Calculated properties

Calculations on K2BaCu3As3 (P-62m) with r²SCAN+rVV10 yield a magnetic moment of 0.00 μB per atom.

With r²SCAN, we obtain for Hf4ZnC2N (R-3m) a density of 12.18 g/cm³, an energy above competing phases of 24 meV/atom, a cohesive energy of 6.98 eV/atom and a states at Fermi level of 0.23 per eV per atom.

With r²SCAN, we obtain for Ba2Pd3O4Br2 (I4/mmm) a formation energy of -1.44 eV per atom.

Calculations on Mn4Pt3CuSb4 (P-43m) with r²SCAN yield a magnetic moment of 1.43 μB per atom.

With r²SCAN, we obtain for CaAl2Se4 (P4/nbm) a magnetic moment of 0.00 μB per atom.

Calculations on Rb2SiH6 (Fm-3m) (start: HSE06) with G₀W₀@HSE06 yield a least direct gap by G0W0 from HSE06 of 5.47 eV and an excess of the least direct gap over the band gap by G0W0 from HSE06 of 0.40 eV.

With r²SCAN, we obtain for Fe3ZnN (R-3m) a density of 7.38 g/cm³, a cohesive energy of 4.11 eV/atom and a states at Fermi level of 0.589 per eV per atom.

With r²SCAN+rVV10, we obtain for KCo2Te2 (Cmmm) a density of 5.57 g/cm³, an energy above competing phases of 104 meV/atom and a cohesive energy of 3.54 eV/atom.

Calculations on Na3MgNi4O8 (P2/m) with r²SCAN (remark: the magnetic order is undecided) yield a magnetic moment of 0.00 μB per atom.

Calculations on KCrVF6 (F-43m) with GGA-PBE yield a largest atomic moment of 2.23 μB, a magnetisation of 0.00 T and a lead of parallel spins over the best other order of -89.4 meV per magnetic atom.

Calculations on MgAu2O4 (I4_1/amd) with r²SCAN yield a density of 7.91 g/cm³, an energy above competing phases of 64 meV/atom and a cohesive energy of 3.75 eV/atom.

Calculations on Na2PtS2 (Cmc2_1) with HSE yield a computed least direct gap of 2.81 eV.